First-principles data

formula  case  theory  remark  result
cubic LaCd (100) deposited on orthorhombic Sb$_2$Se$_3$ (100)  -  r2SCAN+rVV10  -  shortest distance across 2.85 Å; interface dipole -2.17 eV
cubic SrTiO$_3$ (110) grown on hexagonal InGaO$_3$ (11$\bar{2}$0)  -  r2SCAN+rVV10 with HSE06 band edges  -  valence offset (film less substrate) 0.76 eV; conduction offset (film less substrate) 0.80 eV
Al0.6875Ga0.3125As/ZnSe on Ge(110)  -  HSE06+SOC  this method failed a lab check: barrier for electrons  electron barrier from the first layer into the second -0.293 eV
cubic YMg (111) on an α-B$_6$O (0001) substrate  -  r2SCAN+rVV10 with HSE06 band edges  this method failed a lab check: a barrier's change between two metals on one substrate  electron barrier -0.25 eV; hole barrier 3.06 eV
C54-TiSi$_2$(010)/Si(001) interface with interstitial H  areal density 1.35 × 10¹⁴ cm⁻²  r²SCAN  the contact is strongly strained; an idealized interface; this method failed its lab check  segregation energy (from the interior of Si) -1.66 eV; segregation energy (from the interior of C54-TiSi2) -0.39 eV; partition energy (inside C54-TiSi2 less inside Si) -1.27 eV
Al in place of Ge or Si at the interface of NiSi0.5Ge0.5(010) on Si0.5Ge0.5(001)  1.62×10¹⁴ per cm²  HSE06  an idealized interface; the same calculation in r2SCAN failed its lab check  electron barrier 0.76 eV; hole barrier 0.16 eV
ε-TaN-structured TaN (10$\bar{1}$1) covered by Pb (111)  -  r2SCAN+rVV10  -  work of separation 1.45 J/m²; work of adhesion (at most twice the metal's surface energy) 0.93 J/m²; contact angle 0 degrees; spacing 2.09 Å
PtSeS/WS$_2$ heterobilayer  -  HSE06 with r2SCAN's spin-orbit shift  -  calculated lower sheet's gap 2.044 eV; calculated upper sheet's gap 2.111 eV
P4/nmm TaMoN(001) on P-4m2 CdZnTe2(001) [zincblende (100)]  -  r2SCAN+rVV10 with HSE06 band edges  this method failed a lab check: a barrier's change between two metals on one substrate  electron barrier -0.06 eV; hole barrier 1.59 eV
Sb$_2$Te$_2$Se/In2Se3-tet heterobilayer  -  r2SCAN+rVV10 with HSE06 band edges  -  electron barrier from the lower sheet into the upper -0.547 eV
cubic Ca (111) deposited on trigonal Tm$_2$O$_2$S (0001)  -  r2SCAN+rVV10  this method failed a lab check: work of separation  work of separation 0.92 J/m²
monoclinic MgV$_2$O$_6$ (001) deposited on wurtzite-derived Zn$_2$PN$_3$ (100)  -  r2SCAN+rVV10  -  work of separation 0.71 J/m²; shortest distance across 1.90 Å; interface dipole -0.38 eV